At the r2SCAN+U level, Zn2Cr2O7 in Cm shows a band gap pressure coefficient of -17.9 meV/GPa, a calculated hydrostatic deformation potential of the gap (dE_g/dlnV) of 1.84 eV, a logarithmic derivative of the magnetic moment with respect to volume of 0.00 and a bulk modulus of elasticity of 103 GPa.

According to r2SCAN+rVV10, rock-salt HgPo has a Drude plasma energy ħΩ_p of 6.98 eV, a v_F,rms of 9.81 ×10⁵ m/s and a λ × ρ_0 of 10.5 ×10⁻¹⁶ Ω m².

At the r2SCAN+U+rVV10 shifted to the HSE06 gap level, monoclinic AgMnCl5 in Cc, #9 shows a calculated energy difference ΔE (absorption onset minus band gap) of 0.12 eV, a direct optical absorption onset E_onset at 10 μm⁻¹ of 1.55 eV, an absorption coefficient at 589 nm from direct transitions of 16 per μm and an ideal solar cell efficiency η (thickness L = 0.5 μm, direct absorption) of 28.0 %.

According to HSE06 hybrid DFT, tetragonal Cs2SrSnBr6 in P4/mmm, #123 has a calculated direct band gap of 1.74 eV, a calculated band-gap energy (incl. SOC) of 1.49 eV and a calculated min. direct gap (incl. SOC) of 1.49 eV.